Simulation summary

AuAsTe [P-1]
functional: HSE06
calculated SOC-corrected band gap: 0.00 eV

Fe<sub>2</sub>YGeP [#107]
functional: r2SCAN
compression modulus: 123 GPa

ZrBa<sub>4</sub>N<sub>4</sub> [#2]
functional: r2SCAN
ΔE<sub>f</sub>: -1.0 eV/atom

WNb<sub>3</sub>Ba<sub>2</sub>O<sub>12</sub> [#166]
functional: HSE06
calculated lowest direct bandgap: 1.42 eV

TiUK<sub>2</sub>Se<sub>4</sub> [#10]
functional: r2SCAN+rVV10
potassium 3p occupation number per atom: 6.0
VBM-referenced center of mass of the occupied K 3p partial DOS: -14.86 eV
uranium 6d occupation number per atom: 2.3
uranium 5f occupation number per atom: 3.0
VBM-referenced center of mass of the occupied U 5f partial DOS: -0.77 eV
titanium 3d occupation number per atom: 2.7

C8H7CoNO5 [P-1]
functional: r2SCAN+rVV10
carbon 2p occupation number per atom: 2.4
VBM-referenced center of mass of the occupied C 2p partial DOS: -5.75 eV
oxygen 2p occupation number per atom: 4.8
VBM-referenced center of mass of the occupied O 2p partial DOS: -4.78 eV

RuCo<sub>4</sub>Sc [#216]
functional: r2SCAN
magnetic moment on the scandium atom: -0.32 μB
magnetic moment on the cobalt atom: 1.92 μB
magnetic moment on the ruthenium atom: 1.48 μB

Zn<sub>4</sub>Cu<sub>5</sub>Pd [#12]
functional: r2SCAN
reflectance at 450 nm: 51 %
reflectance at 550 nm: 65 %
reflectance at 633 nm: 80 %
reflectance at 650 nm: 82 %